DFT results

According to r²SCAN, an O atom (bonded to 1 In and 2 Zn; 3.47 Å from the defect) at an O vacancy holding one H (charge +1; as H on metal; the missing O was bonded to 1 In, 1 Ga and 2 Zn; nearest metals Ga at 1.9 Å, Zn at 2.4 Å, Zn at 2.5 Å, In at 2.8 Å and Ga at 3.3 Å) in non-crystalline InGaZnO4 formed by cooling at 270 kelvin per picosecond (remark: not checked against measurements; a learned potential made the glass; without the cell's charged background, about 0.2 eV higher per unit of positive charge; with the core hole its sign may differ) has an initial-state ΔBE(O 1s) vs. the O mean in the defect-free film of 0.03 eV and an initial-state chemical shift of the O 1s XPS binding energy from the same atom's defect-free value of 0.23 eV.